Calculated properties

| Crystal | Symmetry | Theory | Result |
|---|---|---|---|
| B$_4$FeMn$_2$Ni | P$\bar{1}$ | r²SCAN | magnetization M 0.0 μB/atom |
| Sb2Te2S | R-3m | r²SCAN+D4 | ρ 5.84 g/cm3; decomposition energy (negative if stable) 3 meV atom⁻¹ |